DFT results

Calculations on spinel Si₃N₄ with PBE yield a maximum zone-centre vibrational frequency of the computational cell of 935.8 cm⁻¹.
Calculations on the (100) surface of LiAg3 (I4/mmm) (4.0 Å film) with PBEsol+SOC yield a calculated VBM–CBM gap of 0.00 eV.
With LDA, we obtain for neutral Al_Ga in ordered InGa₀.₅Al₀.₅O₃ (R3, No. 146) (40-atom cell, from the pure elements) (remark: doubtful: it includes the strain energy of another functional's geometry) a formation enthalpy of -2.72 eV.
Calculations on Bi_Ge (site 2 of 2) in ZrGe₃O₈ (Immm, No. 71) (1 in 6) with vdW-DF-cx (remark: doubtful) yield a total magnetic moment per cell of 0.000 μ_B and a maximum local spin moment of 0.000 μ_B.